| Formula | Case | Theory | Isotropic ¹⁷O hyperfine coupling a [MHz] | Axial ¹⁷O hyperfine coupling b (A∥ = a + 2b) [MHz] | Quadrupole coupling eQVzz/h of ¹⁷O [MHz] | Net spin on the atom (in its Voronoi cell) [electrons] |
|---|---|---|---|---|---|---|
| monoclinic hafnia | Pd incorporated on the Hf sublattice, charge +2, spin 1, about C1 symmetry, nucleus: O with 3 Hf at 2.06 to 2.12 Å, 4.68 Å from the atom with the most spin | PBEsol on HSE06 geometries | -4.50 | -9.63 | -1.30 | 0.126 |